Simulation summary

(10-10) surface of GaN with one NH2 group bound to each outermost gallium atom and one hydrogen atom to each outermost nitrogen atom, surface N atom (bonded to 2 H, and to O of the adsorbate; accepting an H bond from N, donating an H bond to N; 0.5 Å above the adsorbate-free surface's top heavy atom) beside reacted atomic O (turned into H2NO (with NH2 from the slab, on Ga)), adsorbate coverage of 1.01 per nm² by HSE06 ΔSCF on r2SCAN+rVV10 geometries (remark: its lab check passed, but had no case like this; other products may be lower) => core-level N 1s binding energy (from the vacuum level of the adsorbate-free surface, calibrated to one measured line) 404.32 eV, core-level N 1s binding-energy shift (relative to the substrate's own line) 3.13 eV